Relaxed structures from a DFT study of an ordered monolayer of the alkyne C12H5F17 (R-C≡CH → RCC* + ½ H2, R = 1H,1H,2H,2H-perfluorodecyl) on bare Ni(111)

They can include metastable forms, forms that only their symmetry keeps from distorting, and reference structures, such as a clean host or a free molecule. Many lattices were held, and may come from another functional. Learned potentials proposed many of the starting structures, and made any amorphous part.

A slab (12 C, 17 F, 4 H and 24 Ni atoms, net moment 14.2 μB), relaxed in rev-vdW-DF2 with the first 12 atoms held:
57
Lattice="-1.2251 6.366 0 -4.9006 0 0 0 0 42" pbc="T T F"
Ni -4.901 1.415 1
Ni -2.45 1.415 1
Ni -3.675 3.537 1
Ni -1.225 3.537 1
Ni -4.901 5.659 1
Ni -2.45 5.659 1
Ni -3.675 0.707 3.001
Ni -1.225 0.707 3.001
Ni -4.901 2.829 3.001
Ni -2.45 2.829 3.001
Ni -3.675 4.951 3.001
Ni -1.225 4.951 3.001
Ni -3.666 2.115 5.01
Ni -1.207 2.113 5.024
Ni -4.903 4.237 5.005
Ni -2.451 4.249 5.021
Ni -3.677 6.361 5.008
Ni -1.233 6.357 5.034
Ni -2.385 1.452 7.04
Ni -3.675 3.521 7.002
Ni -1.236 3.537 6.992
Ni -4.906 1.446 7.092
Ni -4.93 5.557 7.055
Ni -2.503 5.653 7.114
C -3.701 0.715 8.225
C -2.575 0.033 8.557
H -2.328 5.295 9.668
H -0.723 1.514 9.854
C -3.124 6.036 9.854
H -3.861 5.534 10.505
C -1.253 0.867 10.573
F -3.118 2.393 10.553
H -0.505 0.485 11.283
C -2.226 1.711 11.366
F -0.928 3.688 11.379
F -2.985 0.905 12.193
C -1.49 2.776 12.245
F -3.34 4.217 12.644
F -0.489 2.131 12.915
C -2.346 3.546 13.306
F -5.94 5.536 13.33
F -2.896 2.632 14.151
C -1.546 4.586 14.173
F -3.393 6.002 14.663
F -5.421 3.931 14.787
C -2.39 5.314 15.284
F -4.702 0.904 15.357
F -2.924 4.37 16.111
C -1.578 6.326 16.171
F -2.195 1.405 16.654
F -5.486 5.641 16.812
C -1.197 0.7 17.264
F -4.764 2.703 17.4
F -2.966 6.145 18.11
C -0.409 1.723 18.151
F -4.336 1.11 18.857
F -1.284 2.284 19.017

A slab (12 C, 17 F, 4 H and 24 Ni atoms, net moment 14.2 μB), relaxed in rev-vdW-DF2 with the first 12 atoms held:
57
Lattice="-1.2251 6.366 0 -4.9006 0 0 0 0 42" pbc="T T F"
Ni -4.901 1.415 1
Ni -2.45 1.415 1
Ni -3.675 3.537 1
Ni -1.225 3.537 1
Ni -4.901 5.659 1
Ni -2.45 5.659 1
Ni -3.675 0.707 3.001
Ni -1.225 0.707 3.001
Ni -4.901 2.829 3.001
Ni -2.45 2.829 3.001
Ni -3.675 4.951 3.001
Ni -1.225 4.951 3.001
Ni -4.902 0.015 5.024
Ni -3.668 2.128 5.001
Ni -1.21 2.125 5.033
Ni -4.918 4.237 5.043
Ni -2.451 4.241 5.022
Ni -3.676 6.359 5.008
Ni -2.371 1.338 7.018
Ni -4.924 5.653 7.01
Ni -2.426 5.661 7.008
Ni -4.863 1.408 7.125
Ni -3.71 3.638 7.067
Ni -1.284 3.531 7.157
C -3.616 2.148 8.226
C -2.42 2.694 8.6
H -5.533 4.523 9.688
H -0.96 1.873 9.866
C -1.747 2.641 9.956
C -1.07 3.912 10.497
F -2.901 5.46 10.488
H -2.472 2.258 10.69
H -5.149 3.611 11.164
F -4.362 0.382 11.341
C -2.011 4.783 11.308
F -2.772 4.002 12.157
C -1.258 5.833 12.194
F -1.887 0.894 12.637
F -5.166 5.168 12.858
C -0.874 0.231 13.276
F -4.466 2.225 13.285
C -4.965 1.275 14.133
F -2.625 5.679 14.132
F -1.904 2.696 14.636
F -3.934 0.62 14.739
C -0.899 2.005 15.25
F -4.427 3.958 15.317
F -1.429 1.065 16.082
C -4.98 3.016 16.133
F -1.921 4.461 16.621
F -3.989 2.328 16.773
C -0.918 3.76 17.228
F -4.496 5.771 17.34
F -1.456 2.843 18.081
C -5.027 4.791 18.102
F -4.042 4.188 18.8
F -5.897 5.35 18.974

A slab (12 C, 17 F, 4 H and 24 Ni atoms, net moment 14.2 μB), relaxed in rev-vdW-DF2 with the first 12 atoms held:
57
Lattice="-1.2251 6.366 0 -4.9006 0 0 0 0 42" pbc="T T F"
Ni -4.901 1.415 1
Ni -2.45 1.415 1
Ni -3.675 3.537 1
Ni -1.225 3.537 1
Ni -4.901 5.659 1
Ni -2.45 5.659 1
Ni -3.675 0.707 3.001
Ni -1.225 0.707 3.001
Ni -4.901 2.829 3.001
Ni -2.45 2.829 3.001
Ni -3.675 4.951 3.001
Ni -1.225 4.951 3.001
Ni -2.448 0.006 5.027
Ni -3.68 2.123 5.005
Ni -1.24 2.12 5.029
Ni -4.9 4.24 5.021
Ni -2.441 4.234 5.04
Ni -1.229 6.364 5.007
Ni -4.974 1.346 7.028
Ni -2.441 5.643 7.009
Ni -4.908 5.657 7.007
Ni -2.475 1.384 7.129
Ni -1.179 3.527 7.114
Ni -3.647 3.618 7.078
C -3.704 2.11 8.252
C -4.877 2.738 8.561
H -1.521 3.637 9.785
C -0.715 2.893 9.869
H -1.214 1.922 10.044
F -3.529 5.192 10.496
H -3.761 2.687 11.021
C -4.736 3.195 11.094
F -5.634 5.42 11.144
C -4.488 4.675 11.346
H -5.246 2.798 11.984
F -1.682 0.64 12.542
C -4.029 4.906 12.823
F -2.851 4.223 12.999
F -3.803 0.667 13.173
C -2.616 0.011 13.322
F -4.981 4.338 13.628
C -2.145 0.107 14.827
F -1.182 2.283 14.77
F -2.107 5.964 14.889
F -3.345 2.136 15.241
C -2.127 1.553 15.43
F -4.193 5.721 15.616
F -2.268 3.947 16.941
C -1.814 1.589 16.973
F -5.058 3.302 17.136
F -0.776 0.748 17.248
C -1.439 3.019 17.5
F -2.916 1.154 17.651
C -1.536 3.175 19.053
F -0.971 4.352 19.406
F -2.822 3.178 19.462
F -0.876 2.17 19.673

A slab (24 Ni atoms, net moment 15.3 μB), relaxed in rev-vdW-DF2 with the first 12 atoms held:
24
Lattice="-1.2251 6.366 0 -4.9006 0 0 0 0 42" pbc="T T F"
Ni -4.901 1.415 1
Ni -2.45 1.415 1
Ni -3.675 3.537 1
Ni -1.225 3.537 1
Ni -4.901 5.659 1
Ni -2.45 5.659 1
Ni -3.675 0.707 3.001
Ni -1.225 0.707 3.001
Ni -4.901 2.829 3.001
Ni -2.45 2.829 3.001
Ni -3.675 4.951 3.001
Ni -1.225 4.951 3.001
Ni -3.675 2.12 5.02
Ni -1.225 2.12 5.021
Ni -4.901 4.242 5.02
Ni -2.451 4.242 5.021
Ni -3.675 6.364 5.02
Ni -1.225 6.365 5.021
Ni -4.901 1.41 7.025
Ni -2.45 1.409 7.024
Ni -3.675 3.532 7.024
Ni -1.225 3.531 7.024
Ni -4.899 5.654 7.024
Ni -2.449 5.654 7.024

A slab (12 C, 17 F, 4 H and 28 Ni atoms, net moment 16.4 μB), relaxed in rev-vdW-DF2 with the first 14 atoms held:
61
Lattice="4.9006 4.244 0 -6.1257 2.122 0 0 0 42" pbc="T T F"
Ni -2.45 1.415 1
Ni 0 1.415 1
Ni -3.675 3.537 1
Ni -1.225 3.537 1
Ni 1.225 3.537 1
Ni 3.675 3.537 1
Ni 0 5.659 1
Ni -1.225 0.707 3.001
Ni -4.901 2.829 3.001
Ni -2.45 2.829 3.001
Ni 0 2.829 3.001
Ni 2.45 2.829 3.001
Ni -1.225 4.951 3.001
Ni 1.225 4.951 3.001
Ni 0.002 0.003 5.014
Ni -1.226 2.127 5.018
Ni 1.236 2.122 5.027
Ni -2.454 4.246 5.011
Ni 0.002 4.249 5.017
Ni 2.454 4.255 5.015
Ni -3.695 2.131 5.055
Ni -2.482 1.425 7.009
Ni 0.018 1.431 7.004
Ni -1.164 3.48 7.049
Ni 1.236 3.549 7.003
Ni 3.655 3.643 7.061
Ni -0.034 5.649 7.117
Ni -3.701 3.531 7.164
C -2.439 4.262 8.244
C -1.279 4.911 8.566
H -4.882 1.816 9.869
C -0.617 5.16 9.903
H 0.075 4.314 10.073
F -1.655 0.714 10.293
H -2.422 4.512 10.956
C -1.587 5.216 11.099
C 3.971 4.475 11.367
F 0.092 1.139 11.588
H -1.048 4.915 12.01
F -3.091 2.218 12.153
F 1.932 3.708 12.299
C 3.03 4.471 12.619
C -2.38 1.61 13.155
F -1.301 2.387 13.463
F 3.707 3.851 13.637
F -4.387 3.602 14.085
F 0.464 5.072 14.078
C -3.305 1.51 14.432
C -3.73 2.893 15.049
F -2.603 3.571 15.416
F 2.254 5.053 15.398
F 0.321 2.736 15.932
F -5.78 2.078 15.991
C -4.661 2.788 16.317
C 1.009 2.052 16.894
F -3.986 2.124 17.301
F 2.109 2.774 17.256
F -1.068 1.316 17.869
C 0.075 1.977 18.149
F -0.237 3.244 18.513
F 0.694 1.371 19.184

A slab (12 C, 17 F, 4 H and 28 Ni atoms, net moment 16.2 μB), relaxed in rev-vdW-DF2 with the first 14 atoms held:
61
Lattice="4.9006 4.244 0 -6.1257 2.122 0 0 0 42" pbc="T T F"
Ni -2.45 1.415 1
Ni 0 1.415 1
Ni -3.675 3.537 1
Ni -1.225 3.537 1
Ni 1.225 3.537 1
Ni 3.675 3.537 1
Ni 0 5.659 1
Ni -1.225 0.707 3.001
Ni -4.901 2.829 3.001
Ni -2.45 2.829 3.001
Ni 0 2.829 3.001
Ni 2.45 2.829 3.001
Ni -1.225 4.951 3.001
Ni 1.225 4.951 3.001
Ni -0.002 0.003 5.033
Ni -3.677 2.123 5.028
Ni -1.233 2.12 5.01
Ni 1.22 2.136 5.03
Ni 0.006 4.25 5.011
Ni -2.455 4.252 5.013
Ni 2.457 4.227 5.061
Ni -2.431 1.397 7.009
Ni -0.005 1.433 7.017
Ni -1.292 3.478 7.019
Ni -3.689 3.561 7.003
Ni 3.715 3.531 7.142
Ni 0.029 5.762 7.088
Ni 1.254 3.538 7.155
C -0.015 4.249 8.237
C -1.215 4.822 8.564
H -2.41 2.778 9.62
H 3.187 3.226 9.765
C -1.944 4.889 9.887
C -2.074 3.453 10.43
H -1.368 5.521 10.586
H -1.094 3.09 10.778
F -4.355 3.636 11.088
F 1.393 5.282 11.175
C -3.08 3.343 11.553
C -3.113 1.904 12.172
F -1.832 1.582 12.533
F -2.802 4.251 12.551
F -5.336 1.969 13.014
F 0.447 3.612 13.068
C -4.054 1.696 13.409
C 0.879 4.49 14.026
F -3.69 2.583 14.378
F 2.165 4.185 14.359
F -0.365 1.963 14.986
F -1.306 4.606 14.986
C -0.015 4.311 15.311
C 0.028 2.865 15.933
F 1.312 2.586 16.303
F 0.417 5.189 16.263
F -2.189 2.907 16.846
F 3.671 4.541 16.95
C -0.89 2.673 17.191
C -0.834 1.242 17.831
F -0.52 3.562 18.159
F 0.411 0.947 18.263
F -1.675 1.222 18.89

A slab (12 C, 17 F, 4 H and 28 Ni atoms, net moment 16.4 μB), relaxed in rev-vdW-DF2 with the first 14 atoms held:
61
Lattice="4.9006 4.244 0 -6.1257 2.122 0 0 0 42" pbc="T T F"
Ni -2.45 1.415 1
Ni 0 1.415 1
Ni -3.675 3.537 1
Ni -1.225 3.537 1
Ni 1.225 3.537 1
Ni 3.675 3.537 1
Ni 0 5.659 1
Ni -1.225 0.707 3.001
Ni -4.901 2.829 3.001
Ni -2.45 2.829 3.001
Ni 0 2.829 3.001
Ni 2.45 2.829 3.001
Ni -1.225 4.951 3.001
Ni 1.225 4.951 3.001
Ni -0.001 0 5.015
Ni -3.682 2.128 5.028
Ni -1.229 2.134 5.004
Ni 1.227 2.124 5.022
Ni 0.002 4.245 5.019
Ni 2.462 4.245 5.029
Ni -2.467 4.252 5.062
Ni -2.456 1.431 7.002
Ni -0.058 1.479 7.048
Ni -1.229 3.534 7.003
Ni 1.255 3.553 7.012
Ni 3.712 3.571 7.129
Ni 0.012 5.587 7.084
Ni -3.638 3.578 7.156
C -4.885 2.865 8.266
C 0.082 0.101 8.586
H -1.703 1.705 9.698
H 3.459 3.327 9.723
C 4.272 4.055 9.886
C -1.202 1.111 10.486
H -1.134 5.714 10.585
H -0.396 1.729 10.912
F 1.562 4.431 11.002
F -3.375 2.881 11.356
C -2.231 0.812 11.559
C -2.741 2.1 12.293
F 3.185 4.186 12.496
F -1.644 2.785 12.749
F 0.113 5.385 13.087
F 1.159 1.755 13.275
C -3.702 1.865 13.51
C -4.247 3.172 14.2
F -3.014 1.137 14.431
F -3.189 3.931 14.611
F -0.252 0.311 14.991
C -5.18 2.908 15.444
F 0.409 3.123 15.499
F -4.61 1.971 16.252
C 0.678 2.065 16.318
F -1.688 2.087 16.625
F 1.805 2.342 17.04
C -0.527 1.898 17.313
F -0.526 0.638 17.839
F -0.358 4.171 18.058
C -0.525 2.907 18.508
F -1.716 2.825 19.144
F 0.454 2.617 19.39

A slab (12 C, 17 F, 4 H and 32 Ni atoms, net moment 19.1 μB), relaxed in rev-vdW-DF2 with the first 16 atoms held:
65
Lattice="-1.2251 6.366 0 -6.1257 -2.122 0 0 0 42" pbc="T T F"
Ni -6.126 -0.707 1
Ni -3.675 -0.707 1
Ni -4.901 1.415 1
Ni -2.45 1.415 1
Ni -6.126 3.537 1
Ni -3.675 3.537 1
Ni -1.225 3.537 1
Ni -2.45 5.659 1
Ni -4.901 -1.415 3.001
Ni -6.126 0.707 3.001
Ni -3.675 0.707 3.001
Ni -1.225 0.707 3.001
Ni -4.901 2.829 3.001
Ni -2.45 2.829 3.001
Ni -3.675 4.951 3.001
Ni -1.225 4.951 3.001
Ni -4.899 -0.004 5.015
Ni -2.442 -0.003 5.012
Ni -6.138 2.112 5.027
Ni -3.677 2.121 5.014
Ni -1.225 2.124 5.011
Ni -4.896 4.237 5.007
Ni -1.225 6.363 5.019
Ni -2.438 4.255 5.055
Ni -3.662 -0.731 6.994
Ni -4.91 1.425 7.005
Ni -2.546 1.393 7.036
Ni -6.098 3.513 7.007
Ni -3.687 3.556 7.009
Ni -6.029 -0.738 7.058
Ni -1.235 3.563 7.149
Ni -2.44 5.691 7.113
C -1.217 2.106 8.232
C -1.303 0.775 8.543
F -5.738 4.304 9.83
H -2.79 5.361 9.755
C -1.507 0.089 9.874
H -2.5 0.413 10.238
F -6.798 2.55 10.69
H -6.348 -0.6 10.932
C -6.541 3.896 10.882
C -0.476 0.448 10.957
F -3.795 2.918 11.195
H -0.921 0.23 11.935
F -3.919 -1.079 12.217
C -5.683 4.022 12.18
C -4.526 2.988 12.346
F -5.081 1.762 12.581
F -2.544 4.135 13.046
F -2.522 1.214 13.207
F -6.511 3.873 13.264
C -3.544 3.341 13.534
C -2.908 2.075 14.198
F -0.576 2.552 14.268
F -4.211 4.029 14.502
F -3.857 1.47 14.968
C -1.654 2.385 15.089
F -1.437 0.039 15.487
F -5.077 -1.089 15.834
F -1.864 3.544 15.777
C -1.33 1.249 16.116
C -6.026 -0.791 16.744
F -2.233 1.303 17.135
F -5.796 0.45 17.232
F -5.945 -1.682 17.757

A slab (12 C, 17 F, 4 H and 32 Ni atoms, net moment 19.5 μB), relaxed in rev-vdW-DF2 with the first 16 atoms held:
65
Lattice="-2.4503 8.488 0 -4.9006 0 0 0 0 42" pbc="T T F"
Ni -4.901 1.415 1
Ni -2.45 1.415 1
Ni -3.675 3.537 1
Ni -1.225 3.537 1
Ni -4.901 5.659 1
Ni -2.45 5.659 1
Ni -6.126 7.781 1
Ni -3.675 7.781 1
Ni -3.675 0.707 3.001
Ni -1.225 0.707 3.001
Ni -4.901 2.829 3.001
Ni -2.45 2.829 3.001
Ni -6.126 4.951 3.001
Ni -3.675 4.951 3.001
Ni -4.901 7.073 3.001
Ni -2.45 7.073 3.001
Ni -4.889 0.007 5.012
Ni -2.429 0.003 5.037
Ni -3.675 2.119 5.018
Ni -1.237 2.115 5.039
Ni -4.905 4.245 5.009
Ni -2.455 4.251 5.004
Ni -6.117 6.372 5.014
Ni -3.671 6.384 5.035
Ni -3.673 3.578 7.01
Ni -1.251 3.569 7.005
Ni -4.876 5.633 7.018
Ni -2.436 5.643 7.016
Ni -6.029 7.709 7.038
Ni -2.501 1.425 7.112
Ni -4.936 1.532 7.068
Ni -3.625 7.766 7.142
C -4.826 0.03 8.231
C -3.679 0.688 8.582
H -1.819 2.55 9.399
C -3.04 0.811 9.953
F -4.161 3.62 10.025
H -4.752 8.48 10.011
C -2.303 2.117 10.294
F -1.742 4.965 10.392
H -3.801 0.593 10.721
C -3.203 3.165 10.916
H -1.509 1.909 11.027
F -3.864 6.247 11.198
C -2.406 4.398 11.45
F -3.889 2.611 11.982
C -3.215 5.533 12.168
F -1.484 3.912 12.333
F -6.234 7.003 12.256
F -1.143 0.001 12.579
F -4.129 4.975 13.008
C -2.344 6.516 13.038
C -3.134 7.738 13.63
F -3.715 0.71 13.857
F -1.262 2.088 14.147
F -1.817 5.815 14.081
F -4.192 7.257 14.341
C -4.757 0.198 14.575
C -0.673 1.399 15.164
F -3.83 3.066 15.231
F -6.72 7.964 15.623
F -1.638 0.901 15.991
C -4.757 2.447 15.994
F -5.624 3.38 16.451
F -4.147 1.869 17.049

A slab (32 Ni atoms, net moment 20.6 μB), relaxed in rev-vdW-DF2 with the first 16 atoms held:
32
Lattice="-2.4503 8.488 0 -4.9006 0 0 0 0 42" pbc="T T F"
Ni -4.901 1.415 1
Ni -2.45 1.415 1
Ni -3.675 3.537 1
Ni -1.225 3.537 1
Ni -4.901 5.659 1
Ni -2.45 5.659 1
Ni -6.126 7.781 1
Ni -3.675 7.781 1
Ni -3.675 0.707 3.001
Ni -1.225 0.707 3.001
Ni -4.901 2.829 3.001
Ni -2.45 2.829 3.001
Ni -6.126 4.951 3.001
Ni -3.675 4.951 3.001
Ni -4.901 7.073 3.001
Ni -2.45 7.073 3.001
Ni -4.9 0.005 5.023
Ni -2.45 0.005 5.022
Ni -3.675 2.127 5.021
Ni -1.225 2.127 5.022
Ni -4.9 4.25 5.022
Ni -2.45 4.249 5.021
Ni -6.125 6.372 5.023
Ni -3.675 6.372 5.021
Ni -4.902 1.418 7.028
Ni -2.451 1.419 7.028
Ni -3.676 3.541 7.026
Ni -1.226 3.541 7.027
Ni -4.901 5.664 7.028
Ni -2.452 5.663 7.027
Ni -6.127 7.786 7.028
Ni -3.676 7.785 7.028

A slab (12 C, 17 F, 4 H and 32 Ni atoms, net moment 19.4 μB), relaxed in rev-vdW-DF2 with the first 16 atoms held:
65
Lattice="-7.3508 4.244 0 -2.4503 -4.244 0 0 0 42" pbc="T T F"
Ni -2.45 -2.829 1
Ni -6.126 -0.707 1
Ni -3.675 -0.707 1
Ni -1.225 -0.707 1
Ni -7.351 1.415 1
Ni -4.901 1.415 1
Ni -2.45 1.415 1
Ni -6.126 3.537 1
Ni -4.901 -1.415 3.001
Ni -2.45 -1.415 3.001
Ni -8.576 0.707 3.001
Ni -6.126 0.707 3.001
Ni -3.675 0.707 3.001
Ni -1.225 0.707 3.001
Ni -7.351 2.829 3.001
Ni -4.901 2.829 3.001
Ni -6.122 -2.114 5.046
Ni -3.693 -2.138 5.038
Ni -1.23 -2.125 5.008
Ni -7.332 -0.004 5.025
Ni -4.895 0.001 5.017
Ni -2.459 -0.005 5.021
Ni 0 -0.002 5.007
Ni -6.119 2.127 5.008
Ni -2.43 -2.849 7.01
Ni -8.571 -0.681 7.002
Ni -1.191 -0.723 7.014
Ni -7.372 1.435 7.002
Ni -3.653 -0.793 7.056
Ni -6.091 -0.655 7.123
Ni -2.415 1.387 7.128
Ni -4.96 1.488 7.063
C -3.666 0.71 8.26
C -4.817 0.052 8.575
H -6.368 -0.9 9.746
C -5.387 -0.423 9.892
F -6.373 2.59 9.897
H -4.706 -1.215 10.258
F -7.797 0.964 10.407
C -6.658 1.612 10.833
C -5.494 0.645 10.994
H -4.567 1.237 11.065
F -0.695 0.037 11.264
F -1.999 -1.645 11.883
H -5.63 0.125 11.955
C -0.874 -0.937 12.201
C -6.994 2.334 12.176
F -5.874 3.045 12.536
F -4.75 -2.607 12.751
F -7.215 1.367 13.121
F -3.477 -0.112 13.436
C -1.097 -0.247 13.606
C -2.38 0.655 13.702
F -2.459 -3.717 13.879
F -6.118 -0.944 14.295
F -1.203 -1.21 14.568
F -4.959 1.583 14.87
C -2.592 1.33 15.113
C -6.283 -1.961 15.19
F -3.932 -2.189 15.43
F -2.76 0.35 16.047
F -7.601 -0.47 16.464
C -6.539 -1.3 16.586
F -5.471 -0.58 16.989
F -4.371 2.016 17.523

A slab (32 Ni atoms, net moment 20.5 μB), relaxed in rev-vdW-DF2 with the first 16 atoms held:
32
Lattice="-7.3508 4.244 0 -2.4503 -4.244 0 0 0 42" pbc="T T F"
Ni -2.45 -2.829 1
Ni -6.126 -0.707 1
Ni -3.675 -0.707 1
Ni -1.225 -0.707 1
Ni -7.351 1.415 1
Ni -4.901 1.415 1
Ni -2.45 1.415 1
Ni -6.126 3.537 1
Ni -4.901 -1.415 3.001
Ni -2.45 -1.415 3.001
Ni -8.576 0.707 3.001
Ni -6.126 0.707 3.001
Ni -3.675 0.707 3.001
Ni -1.225 0.707 3.001
Ni -7.351 2.829 3.001
Ni -4.901 2.829 3.001
Ni -3.672 -2.124 5.021
Ni -7.348 -0.002 5.022
Ni -4.897 -0.002 5.023
Ni -2.447 -0.002 5.022
Ni -8.573 2.12 5.022
Ni -6.122 2.12 5.023
Ni -3.672 2.12 5.022
Ni -7.347 4.242 5.022
Ni -2.449 -2.832 7.028
Ni -6.124 -0.71 7.029
Ni -3.673 -0.71 7.03
Ni -1.223 -0.71 7.028
Ni -7.349 1.412 7.029
Ni -4.899 1.412 7.029
Ni -2.448 1.412 7.028
Ni -6.124 3.533 7.03
